First-principles data

Within DFT (PBE), Y₂HfSiO₇(010) surface (Cm) (9.2 Å film) is found to have an electron affinity of 1.8 eV.

PbSnSeTe(11-20) surface (R3m) (8.9 Å film) was studied in HSE06@PBE, where its electron affinity equals 3.6 eV.